compound; space group; system; method; result
monoclinic SnSi5; P21/m; +2% biaxial strain parallel to (001); PBEsol; volume 22.8 Å³/atom
In2PSb; R-3m; +2% biaxial strain in the (0001) plane; PBEsol; out-of-plane strain ε_⊥ for the (0001) orientation -2.105 %
monoclinic Ge5Si7; Cm; -; PET-OMat-S (machine-learned potential); compression modulus 73 GPa
SnI2; -; 2D sheet; LDA; effective mass of electrons 0.23 m_e